Compound  Symmetry  Case  Method  Remark  Result
SrRuO3/t-BaTiO3 (P4mm)/SrRuO3 (001) junction with RuO2-terminated electrodes at zero bias (short circuit)  -  17 cation planes thick, ending in BaO, cubic perovskite SrRuO3 strained to fit the film, abrupt single-domain model, with Ca in place of all the outermost cations at its top interface, polarized away from the top interface, at the interface that the polarization points away from  r2SCAN+rVV10  not checked against measurements  N_contacts/A for Ca(film)–Ru(electrode) 25.4 per nm²; minimum Ca(film)–Ru(electrode) interatomic distance d_min 3.46 Å; average Ca(film)–Ru(electrode) contact distance 3.46 Å; N_contacts/A for Ca(film)–Sr(electrode) 6.4 per nm²; minimum Ca(film)–Sr(electrode) interatomic distance d_min 3.94 Å; average Ca(film)–Sr(electrode) contact distance 3.94 Å
antiparallel bilayer of GaSe sliding from AbbA BaaB to AbbA CbbC stacking  -  stacking listed bottom to top, anions in uppercase  r2SCAN+rVV10  not checked against measurements; the shear stress is rough  peak interlayer shear stress (out of AbbA BaaB stacking) 273 MPa
SiMe3F adsorbed on bare Ge(100), with buckled dimers (p(2×2))  -  coverage 0.78 per nm², intact  r2SCAN+rVV10  -  deformation energy of the substrate 0.02 eV; E(adsorbate in adsorbed geometry) − E(relaxed free adsorbate) 0.04 eV; interaction energy of the deformed adsorbate and surface -0.63 eV; E_ads,nl (nonlocal dispersion part of the adsorption energy) -0.31 eV
Ti3AlC(001)/a-HfO2/Ti3AlC(001) stack  -  Al atom (bonded to 12 Ti at 2.84 to 3.14 Å; 4.1 Å into the electrode from the electrode's outer plane) in a stack  r²SCAN  one small model of the interface; the stack's own moments are left out  Bader partial charge q of aluminum (ground state) -1.36 e
gas-phase reaction ZrCl2I⁻ → ZrCl2 + I⁻  -  -  ωB97M-V//ωB97X-D3(BJ)  not checked against measurements; a ground state's spin is unsure  energy change on dissociation at 0 K 2.36 eV
ordered Hf0.5Zr0.5O2  No. 7  Ge_Hf center, polar orthorhombic, layer-by-layer Hf/Zr ordering on (001), defect charge -1, total spin 1/2, defect point group ≈ C1  PBEsol on HSE06 geometries  this charge is never the stable one  total spin-up minus spin-down population of the Ge atoms 0.41 electrons; total spin-up minus spin-down population of the Hf atoms 0.03 electrons; total spin-up minus spin-down population of the O atoms 0.50 electrons; total spin-up minus spin-down population of the Zr atoms 0.05 electrons
abstraction reaction TiCl4 + SiCl3 → TiCl3 + SiCl4 in the gas phase  -  -  ωB97M-V//ωB97X-D3(BJ)  this method missed its lab check on activation energies  ΔH‡ (298 K, doublet path, vs. separated reactants) -6.3 kJ/mol
loss of Br⁻ from ReBr3 on gas-phase electron attachment to leave neutral ReBr2  -  -  CCSD(T)//ωB97X-D3(BJ)  not checked against measurements  minimum energy thermochemically required for the reaction at 0 K -0.67 eV
amorphous InZnO_x (In/Zn = 1/1)  -  In atom (bonded to 5 O; 3.78 Å from the defect) at interstitial H (charge +1; as a hydroxyl; nearest metals Zn at 2.5 Å, Zn at 2.6 Å, Zn at 2.6 Å, Zn at 2.7 Å and Zn at 2.7 Å)  LAK on r2SCAN geometries  such values missed their lab check, which had only other elements; a learned potential made the glass; the structure isn't a minimum in HSE06; includes a lasting rearrangement of the glass  ¹¹⁵In quadrupole coupling C_Q (eQV_zz/h) -250 MHz
α-quartz SiO2  P3221  C on O's site next to N on O's site, charge 0, spin 1/2, about C1 symmetry, nucleus: N with 1 C at 1.45 Å and 2 Si at 1.75 to 1.76 Å, part of the defect, 1.45 Å from the atom with the most spin  r2SCAN on HSE06 geometries  in a test radical the isotropic part was over 25% off the all-electron value  ¹⁴N isotropic hyperfine coupling constant 11.0 MHz; ¹⁴N anisotropic hyperfine constant b (A∥ = a + 2b) 9.38 MHz
amorphous Ga-Zn oxide (Ga:Zn = 1:1)  -  Zn atom (neighbours O at 1.90, 1.98 and 1.99 Å; nearest metal Zn at 2.91 Å; 1.93 Å from the defect) with the most spin in its sphere at an O vacancy (charge +1; the missing O was bonded to 1 Ga and 2 Zn; nearest metals Ga at 1.6 Å, Zn at 1.9 Å, Zn at 1.9 Å, Zn at 3.4 Å and Zn at 3.5 Å)  LAK on r2SCAN geometries  not checked against measurements; a learned potential made the glass; the isotropic part lacks core polarization; this form is never the stable one in HSE06  zinc-67 isotropic hyperfine constant 237 MHz; ⁶⁷Zn hyperfine principal value (smallest in magnitude) 226 MHz; ⁶⁷Zn hyperfine coupling Ayy (intermediate-magnitude principal value) 230 MHz; principal value of A(⁶⁷Zn) with the largest magnitude 257 MHz
Hf-substituted anatase TiO2 (1 Hf on Ti sites per 8 formula units)  -  SG P-42m, σij = 0  r2SCAN+rVV10  not checked against measurements  mean titanium–ligand distance 1.949 Å; shortest nearest-neighbour bond length at Ti sites 1.900 Å; Ti effective coordination number 5.9; maximum displacement of titanium atoms from their ideal sites 0.07 Å; mean hafnium–ligand distance 2.047 Å; shortest nearest-neighbour bond length at Hf sites 2.026 Å
amorphous InGaO_x (In/Ga = 3/1)  -  O atom (bonded to 1 In and 2 Ga; 2.80 Å from the defect) at an O vacancy holding one H (charge +1; as H on metal; the missing O was bonded to 1 In and 2 Ga; nearest metals Ga at 1.7 Å, In at 2.2 Å, Ga at 2.4 Å, Ga at 2.7 Å and Ga at 3.5 Å)  HSE06 on r2SCAN geometries  such values missed their lab check; a learned potential made the glass  C_Q(¹⁷O) 5.36 MHz
(10-12) twin boundary in WC-type WC  -  -  r²SCAN  not checked against measurements  EGB 2.43 J/m^2; excess volume per unit interface area 0.14 Å
OZn  -  F_O–V_Zn, charge 0, spin 1/2, about C1 symmetry, nucleus: Zn with 4 O at 1.94 to 2.00 Å, 2.0 Å from the atom with the most spin, the higher in isotropic coupling's size of 2 such  HSE  -  eQV_zz/h (⁶⁷Zn) 16.4 MHz; EFG asymmetry parameter η 0.34; net spin within the atom's Voronoi cell 0.006 electrons; s-orbital spin population in the atom's PAW sphere -0.005 electrons; p-orbital spin population in the atom's PAW sphere -0.006 electrons; d contribution to the site's PAW-sphere spin magnetisation 0.017 electrons
amorphous In-Ga-Zn oxide (In:Ga:Zn = 3:1:2)  -  Ga atom (bonded to 4 O; 2.72 Å from the defect) at interstitial H (charge +1; as a hydroxyl; nearest metals Ga at 2.7 Å, In at 2.8 Å, In at 2.8 Å, In at 2.8 Å and Zn at 2.9 Å)  HSE06 on r2SCAN geometries  such values missed their lab check; a learned potential made the glass; includes a lasting rearrangement of the glass  ⁷¹Ga quadrupolar coupling constant C_Q -14.6 MHz
fluorinated α-Al2O3(0001), with 15.3 bridging F per nm²  -  etch step *AlF3 + HCl(g) → *AlF3-Cl + H (on 1 O) (HCl splitting its H-Cl bond), 1.37 nm² surface cell  HSE06-D3(BJ)//r2SCAN+rVV10  not checked against measurements; a lower path may exist; a surface atom is also pulled from its site  activation energy from the adsorbed state 4.59 eV; transition-state energy relative to the separated reactants 4.41 eV; overall activation energy, taken as the largest climb from any state to a later one 4.59 eV
bare a-InGaZnO4 surface  -  surface Ga atom (bonded to 3 O, and to C of the adsorbate; 1.8 Å below the adsorbate-free surface's top heavy atom) beside intact adsorbed C2H4, surface coverage 0.86 nm⁻²  r2SCAN ΔSCF on r2SCAN+rVV10 geometries  its lab check passed, but had no case like this; one small patch, and a learned potential made the glass; its calibration, in a metal, may not carry over; a bond of the surface opens  EB(Ga 2p3/2) (adsorbate-free surface E_vac = 0, calibrated to one experimental line) 1122.69 eV
planar-constrained hexagonal h-GaN with 16.7% of the cations replaced by Y  -  in-plane lattice fixed to that of wurtzite (0001) at +3% biaxial strain, one Ga40Y8N48 special quasirandom structure  HSE06 on r2SCAN+rVV10 geometries  not checked against measurements  highest occupied eigenvalue with the wurtzite film's set to zero (anion alignment) 0.43 eV; E_CBM − E_CBM(wurtzite film), aligned at the anions 0.18 eV
SiTi(101) surface  No. 62  outer planes as cut: Si/Si/TiSi/Ti at depths of 0.0/0.8/1.2/2.2 Å, axes: 6.5 × 3.6 × 5.0 Å  r2SCAN+rVV10//rev-vdW-DF2  not checked against measurements  surface energy γ (at mid-range chemical potentials) 2.46 J/m^2
F-43m InAs host with carbon incorporated at 3.7% of the arsenic lattice positions (6.6×10²⁰ cm⁻³)  -  ordered neutral dopants, r2SCAN+rVV10 lattice parameters of the pristine host, spin-orbit coupling neglected  r²SCAN  not checked against measurements  doped-to-undoped band velocity ratio at the Fermi surface, corrected for supercell band folding 0.97; Bloch character of the unfolded band at the Fermi energy 98 %; fraction of the band's weight on carbon at the Fermi surface 2.2 %; projected weight of the undoped band on the atom to be replaced, at the Fermi surface 2.7 %
heavily Sn-doped Si3Ge (P-4m2) with 1.56% substitution on the Ge sublattice (1.9×10²⁰ cm⁻³)  -  ordered alloy supercell, periodic charge-neutral doping, pristine r2SCAN lattice constants, SOC not included  r²SCAN  the same calculation in HSE06 missed its lab check  computed dopant-induced band-gap change ΔEg between host-derived band edges -0.008 eV
gaseous B(O)Me  -  name: methyloxoboron  ωB97X-D3(BJ)  -  vibrational zero-point energy 1.187 eV; min. harmonic vib. freq. 364 1/cm; highest normal-mode frequency (harmonic) 3162 1/cm
gas-phase ion-pair formation e⁻ + SiH2(vinyl) → SiH(vinyl)⁺ + H⁻ + e⁻  -  -  r2SCAN-D4//ωB97X-D3(BJ)  not checked against measurements  minimum energy thermochemically required for the reaction at 0 K 10.40 eV
the gas-phase reaction Sn(NMe2)4 + H2S → Sn(NMe2)3(SH) + HNMe2  -  -  r2SCAN-D4//PBE0-D3(BJ)  not checked against measurements  ΔrH(298 K) -66.7 kJ/mol
hydroxylated m-ZrO2(-111) with 4.5 × 10¹⁴ bridging OH/cm²  -  reaction [C2H3O2]* + MoCl5 → Cl* + [C2H3O2]MoCl4* at a full inhibitor layer of acetic acid (bound by AcOH + OH* → C2H3O2* + H2O; 4.5 per nm²), less one molecule per cell,, in-plane cell area 1.33 nm², pressure of the gas 10 Pa  transition-state theory on rev-vdW-DF2//r2SCAN+rVV10  not checked against measurements; from a constrained structure, not a true saddle; the true top may be higher; with estimated vibrations  log10 k_fwd (k_fwd in s⁻¹, adsorbed reactant) at 400 °C 12.6
appearance of H⁺ from gaseous ZnHF under electron impact (co-products: ZnF + 2 e⁻)  -  -  r2SCAN-D4//ωB97X-D3(BJ)  not checked against measurements  minimum energy thermochemically required for the reaction at 0 K 17.01 eV
antipolar orthorhombic (Pbca) ZrO2 doped with 6.25 cat.% Al, charge-compensated by oxygen vacancies on 1.56% of the O sites  -  coherent with the (001) plane of the polar phase at -2% biaxial strain, in its own most stable orientation, one SQS supercell (Zr30Al2O63)  r²SCAN  not checked against measurements  shortest cell edge in the pseudocubic setting 4.953 Å; pseudocubic lattice parameter bpc, with apc ≤ bpc ≤ cpc 5.171 Å; longest pseudocubic axis 5.247 Å
the aqueous cleavage of the Si-C bond of Si(CH2SiH3)2F-CH2SiH3 (a cluster model of SiC or SiCO) by acid hydrolysis with H3O⁺  -  3 further explicit waters, etchant at 1 mol/L, direct path with no adduct  ωB97M-V/SMD//B3LYP-D4  this method missed its lab check; probably too high, as the hydronium must stay beside the bond  complexation free energy at 25 °C (reactant complex minus separated reactants) 43.2 kJ/mol; Gibbs energy of the first transition state relative to the separated reactants (2 H transfers, 25 °C) 171.0 kJ/mol; ΔG (separated reactants → intermediate, bond uncleaved, T = 25 °C) 159.8 kJ/mol; Gibbs free energy of the product complex relative to the separated reactants at 25 °C -43.4 kJ/mol
4H-SiC  P63mc  S on Si's site, 4H polytype, charge 0, on the Si site with 4 C at 1.88 to 1.89 Å  r²SCAN  -  average partial charge from Bader analysis of 3 carbon atoms 1.8 Å away from the defect center -1.95 e; atoms-in-molecules (AIM) charge of one carbon atom 2.5 Å from the defect's center -2.58 e; average partial charge from Bader analysis of 3 silicon atoms 2.9 Å away from the defect center 2.75 e; average partial charge from Bader analysis of 6 silicon atoms 3.1 Å away from the defect center 2.72 e; atoms-in-molecules (AIM) charge of one carbon atom 3.2 Å from the defect's center -2.72 e; average partial charge from Bader analysis of 3 silicon atoms 3.3 Å away from the defect center 2.76 e
substitutional N at the O site in a-InGaZnO with In:Ga:Zn = 10:1:1  -  O site, original bond lengths Zn–O 1.97 Å, In–O 2.13 and 2.21 Å, Ga–O 2.15 Å, EF at the CBM, referenced to ½N2 and ½O2  DD-PBE0  a learned potential made the glass; not checked against measurements, and a related check on crystals missed; a single hole may be bound too weakly; one site in one model  E^f (q = 0) 4.64 eV
adsorbed BCl2 on bare Cu(111)  -  molecular adsorption, coverage 1.14 nm⁻²  rev-vdW-DF2  the same calculation in r2SCAN+rVV10 missed its lab check  electronic adsorption energy ΔE_ads, exothermic negative -2.43 eV